| Formula | Space group | Case | Method | Magnetic moment [μB per atom] |
|---|---|---|---|---|
| platinum manganese selenide (Pt2MnSe3) | P-3m1 | on the lattice of Pt2HgSe3 | r²SCAN | 0.8 |
| CsRbCr2F8 | Pmmn | - | r²SCAN | 0.0 |
| zirconium tungsten titanium oxide (Zr2WTiO8) | Pm | - | LDA | 0.0 |
| hexagonal FeSe | P63/mmc | - | PW91 | 1.2 |